crystal, system, method, remark, result
"initially bare Si0.5Ge0.5(100), with buckled dimers (p(2×2)), after adsorbing 3.3 Br per nm²", "reaction Br(g) → Br(surface), surface area of 1.23 nm² per cell", r2SCAN+rVV10, this method missed its lab check on metals; one random arrangement of the alloy, "avg. reaction energy, zero to current coverage -3.43 eV"
clean p(2×2)-reconstructed Si(100) surface with asymmetric (buckled) dimers after uptake of 1.7 HF/nm², "reaction HF(g) → HF(surface, split or whole), surface area of 1.18 nm² per cell", (RPA+rSE)@PBEsol//r2SCAN+rVV10, r2SCAN+rVV10 missed its lab check on metals, "avg. reaction energy, zero to current coverage -3.16 eV"
"N-adsorbed Cu(100) (θ = 3.9 N/nm², initially adsorbate-free surface)", "reaction 1/2 N2(g) → N(surface), surface area of 1.01 nm² per cell", RPBE//r2SCAN+rVV10, r2SCAN+rVV10 missed its lab check, "avg. reaction energy, zero to current coverage 0.85 eV; mean ΔE_rxn from 1.0 nm⁻² up to this coverage 0.80 eV"
"F-adsorbed Al(111) (θ = 10.9 F/nm², initially adsorbate-free surface)", "reaction 1/2 F2(g) → F(surface), surface area of 0.83 nm² per cell", RPBE//r2SCAN+rVV10, "r2SCAN+rVV10 missed its lab check; a rebuilt layer, which a real surface needn't reach", "avg. reaction energy, zero to current coverage -4.09 eV; mean ΔE_rxn from 7.3 nm⁻² up to this coverage -4.09 eV"
initially bare monoclinic HfO2 (-111) surface at a HBr coverage of 6.9 nm⁻², "reaction HBr(g) → HBr(surface, split or whole), surface area of 1.31 nm² per cell", r2SCAN+rVV10, "not checked against measurements; a rebuilt layer, which a real surface needn't reach", "avg. reaction energy, zero to current coverage -1.47 eV; mean ΔE_rxn from 5.3 nm⁻² up to this coverage -0.64 eV"
"initially bare AlN(10-10), after replacing 3.2 N per nm² by 3 Br each", "reaction N(surface) + 3 HBr(g) → 3 Br(surface) + NH3(g), 0.93 nm² cell", RPBE//r2SCAN+rVV10, "not checked against measurements; a rebuilt layer, which a real surface needn't reach", "avg. reaction energy, zero to current coverage -2.62 eV; mean ΔE_rxn from 2.2 nm⁻² up to this coverage -0.72 eV"